Calculated properties

We ran scalar-relativistic CCSD(T) on a pair of neutral Cu and Ru atoms in vacuum (lowest electronic state found, head-on collision, vs. center-of-mass energy) (remark: not checked against measurements; less sure, as one determinant describes the pair poorly) and found that its distance of closest approach at 10 eV is 1.521 Å, its distance of closest approach at 30 eV is 1.293 Å and its distance of closest approach at 100 eV is 1.042 Å. We ran PBEsol (partly with r²SCAN force constants) + T-matrix and Boltzmann transport on the Si_In defect in indium gallium zinc oxide (ZnInGaO4) (R3m) (ordered structure, charge state +1, phonon-carrier scattering neglected, defect concentration 1×10²⁰ cm⁻³, directionally averaged) (remark: the same calculation in r2SCAN missed its lab check on dopants that give free carriers; the defect's scattering is probably a little low; the real, disordered material conducts heat much less well; probably a little high, from the phonon mesh) and found that its loss of lattice thermal conductivity (LTC) at 300 K is 11 % and its additional thermal resistivity at 300 K is 5.6 m K/kW. When Hf(OiPr)4 adsorbed on TiN(111), with a full layer of NH in the places of the next N (coverage 0.68 per nm², intact) is calculated with r²SCAN+rVV10 (remark: not checked against measurements; an idealized termination; counts from the monomer, though the vapour can be largely dimers), the E_slab+ads − E_slab − E_ads,free is -1.52 eV. When SiH2F2* → SiH2F* + F* on the Si-terminated (10-11) surface of hexagonal MoSi2 is calculated with rev-vdW-DF2, the transition-state F–Si bond length for the bond being broken is 1.88 Å, the ν‡ (magnitude of the imaginary frequency, fixed slab) is 169 cm-1, the net charge on the adsorbate at the saddle point (Bader partitioning) is -0.37 e and the E_ZPE(TS) − E_ZPE(IS) is -0.03 eV. When HfCl4 adsorbed on a full inhibitor layer of acetylacetone (enol) (bound by Hacac + OH* → C5H7O2* + H2O; 3.3 per nm²) on OH-terminated amorphous HfO2 (6.7 OH nm⁻²) (A = 1.19 nm² per cell) is calculated with r²SCAN+rVV10 (remark: not checked against measurements; one patch of a glass that a learned potential made; the adsorbed precursor has a lower state, perhaps behind a barrier), the molecular E_ads, negative for exothermic adsorption is -0.60 eV. When an ordered monolayer of the thiol C12H26S (R-SH → RS* + ½ H2, R = dodecyl) on clean Pt(111) is calculated with BEEF-vdW on rev-vdW-DF2 geometries (remark: this kind of calculation missed its lab check), the packing density with the lowest energy per molecule among 3.75, 4.28 and 5 is 3.75 molecules/nm². When the dissociation of gaseous GaFCl2⁺ into GaFCl and Cl⁺ is calculated with ωB97M-V//ωB97X-D3(BJ) (remark: not checked against measurements), the D(0 K) is 5.38 eV. When a nearest-neighbor C_O–H_i pair in alpha-alumina (charge state +3, C1 symmetry) is calculated with HSE06 at r²SCAN's lattice, the C–H bond length at the defect is 1.064 Å. When the reaction Ru(cyclo[CH2CHCHCHCHCH])* → Ru* + cyclo[CH2CHCHCHCHCH]* on Ru(10-11) is calculated with optB88-vdW//rev-vdW-DF2 (remark: this method puts whole depositions too far uphill), the reaction energy with each species adsorbed separately is -0.20 eV. We ran LAK on r²SCAN geometries on an O atom (bonded to 3 In and 1 Zn; 2.83 Å from the defect) at interstitial H (charge -1; as H on metal; nearest metals Zn at 1.8 Å, In at 1.8 Å, In at 2.8 Å, Ga at 2.9 Å and In at 3.0 Å) in amorphous In-Ga-Zn-O (In:Ga:Zn = 4:1:1) (remark: such values missed their lab check; a learned potential made the glass; usually not the lowest form at this charge) and found that its ¹⁷O quadrupole coupling constant (C_Q) is 2.08 MHz. When (O2)_i in amorphous In–Ga–Zn–O (In:Ga:Zn = 2:1:3) (cavity-adjacent site, triplet η¹-O2 on Zn when q = 0, r(Zn–O) = 2.15 Å, terminal O not metal-coordinated, E_C − E_F = 0, relative to O2(g)) is calculated with DFT (r2SCAN) (remark: a learned potential made the glass; not checked against measurements, and a related check on crystals missed; without dispersion; one site in one model), the energy required to form the defect in charge state 0 is 0.91 eV and the energy required to form the defect in charge state -1 is 0.58 eV. When SiBr2Cl2 surface species on a TaSi2(10-12) slab with silicon termination is calculated with optB88-vdW//rev-vdW-DF2 (remark: the same calculation in rev-vdW-DF2 missed its lab check on binding energies), the harmonic Gibbs free energy of adsorption at 10 Pa and 200 °C is 0.71 eV, the harmonic Gibbs free energy of adsorption at 10 Pa and 300 °C is 0.97 eV and the harmonic Gibbs free energy of adsorption at 10 Pa and 400 °C is 1.22 eV.